{"formula": "Ag2ZnSiS2Te2", "sg": "#6", "xc": "hybrid DFT (HSE06)", "relative energy vs. Fmm2 ordering [meV/atom]": 2.986}
{"formula": "Li2CdGeSe2Te2", "sg": "C2", "xc": "SCAN+rVV10", "remark": "doubtful: it includes the strain energy of another functional's geometry", "relative energy vs. Fmm2 ordering [meV/atom]": -4.660}
{"formula": "ordered AgSn0.5Si0.5Te2", "sg": "#40", "xc": "hybrid DFT (HSE06)", "remark": "doubtful: it includes the strain energy of another functional's geometry", "relative energy vs. Fmm2 ordering [meV/atom]": 83.58}